Computed values

| crystal | space group | system | method | remark | result |
|---|---|---|---|---|---|
| Al/F co-substituted anatase TiO₂ with 1 Al on the Ti sublattice and 1 F on the O sublattice per 16 f.u. | - | most favorable arrangement found, cell and ions relaxed, space group Pm, axes referred to ideal anatase, a ≤ b | PBEsol on r²SCAN+rVV10 geometries | this method missed its lab check | optical relative permittivity parallel to a 6.43; ε^∞_bb 6.54; ε^∞_cc 5.92 |
| polar o-Hf₀.₅Zr₀.₅O₂ with 6.25% of the cations replaced by Ga and 1.56% of the O sites left vacant as compensation | - | epitaxially strained to the (111) plane of the polar phase at +2% biaxial strain, in its own lowest-energy orientation, single Hf₁₅Zr₁₅Ga₂O₆₃ SQS | HSE06 on r²SCAN+rVV10 geometries | not checked against measurements | relative energy (polar Pca2_1 film = 0) 0.0 meV per formula unit |
| gaseous 2,3-dimethyl-1,3-butadiene (dmbd) | - | C atom (bonded to 2 H and C; one of 2 alike), isolated molecule | PBEsol ΔSCF on r²SCAN+rVV10 geometries | - | C 1s XPS binding energy on the vacuum scale with single-line experimental calibration 289.74 eV; C 1s core-level shift with respect to C bound to 4 H atoms in gaseous CH₄ -1.10 eV |
| the aqueous cleavage of the Si-N bond of Si(NH2)3-NHSi(NH2)3 (a cluster model of silicon nitride) by HF | - | 3 further explicit waters, etchant at 1 mol/L, associative path | B3LYP-D4/C-PCM | this method missed its lab check; probably overstates the barrier, as another protonated group would leave first; ωB97M-V's Si-N barriers are far below those from measured etch rates | ΔG at 25 °C from the lower to the upper of the two points defining the ωB97M-V barrier 49.3 kJ/mol |
| polar o-phase (Pca21) ZrO₂ (011) film with 8 layers of metal ions and vacuum on both sides | - | in-plane lattice biaxially strained by +3%, c is the polar axis, negative face decorated with H⁺ and positive face with OH⁻, each at 1 per 40 Å² | r²SCAN+rVV10 | not checked against measurements | average nearest-neighbour bond length in cation plane 7 starting from the polarisation's positive face 2.164 Å; average nearest-neighbour bond length in cation plane 8 starting from the polarisation's positive face 2.102 Å |
| Ruddlesden-Popper phase Sr₃Hf₂O₇ | - | biaxially strained (001) film, ε = -2%, space group C2/c | DFT (LDA) | not checked against measurements | ΔE_strain relative to the unstrained structure 90.8 meV per formula unit; ½(σ11 + σ22) in the film plane (positive when tensile) -3.0 GPa |
| gas-phase Si₂H₆ activation by RuCl₂(CO)₂ through oxidative addition to yield Ru(SiH₃)₂Cl₂(CO)₂ | - | - | ωB97X-D3(BJ) | a species has a lower, rearranged form; the path may end in a higher isomer of the product; a species is a high-lying triplet, not what would really form | entropy of reaction at 298 K and 1 bar -139.6 J/(mol K); ΔZPE_rxn 2.3 kJ/mol |
| clean Si(001)-2×1 | - | band of the umbrella of SiH3 bonded to Ge (one mode per cell) at the reacting site after the step SiH4(g) → SiH3* + H* (at neighbouring atoms of two dimers in one row (bare Ge and bare Ge)), 2.4 nm² cell | DFT-PBEsol | the product may have lower forms | wave number (harmonic) 798 cm-1 |
| bixbyite indium(III) oxide | Ia3̄, cubic | Cr substituting for In (Cr_In), Wyckoff 24d, CN = 6 (O), d_avg = 2.19 Å | DFT-HSE06 | this charge state isn't settled | distance between Cr and its nearest neighbor O in the +3 charge state 1.67 Å; off-center distance of the Cr dopant, charge state +3 0.27 Å; distance between Cr and its nearest neighbor O in the +2 charge state 1.73 Å; off-center distance of the Cr dopant, charge state +2 0.10 Å; distance between Cr and its nearest neighbor O in the +1 charge state 1.90 Å; off-center distance of the Cr dopant, charge state +1 0.03 Å |
| cobalt | P6₃/mmc, hexagonal | (0001) cleavage through a layer of substitutional Pd on Co sites, 1 Pd per 4 primitive in-plane unit cells (planar density 4.78 × 10¹⁴ cm⁻²), electrically neutral cell, fracture plane between layers initially 1.98 Å apart | RPBE on rescaled PBEsol geometries | not checked against measurements | relaxed work of separation W_sep (both surfaces combined) 3.34 J/m^2 |
| Ta(SH)₄⁺ + SH + 2e⁻ channel in electron ionization of gas-phase Ta(SH)₅ | - | - | ωB97M-V//ωB97X-D3(BJ) | not checked against measurements | 0 K thermochemical limit for the reaction 9.37 eV |
| fluorinated rutile GeO2(110), with 5.6 terminal F and 5.6 bridging F per nm² | - | - | PBEsol ΔSCF on r²SCAN+rVV10 geometries | its lab check passed, but had no case like this; a 3p hole stands in for the 3d one | Ge 3d5/2 binding energy (interior line, about 6 Å deep, referenced to the vacuum level, calibrated to one measured line) 39.44 eV |